{"compound": "copper(II) pyrovanadate (Cu₂V₂O₇)", "space_group": "P1̄", "method": "r²SCAN and HSE06", "static k value": 10.2}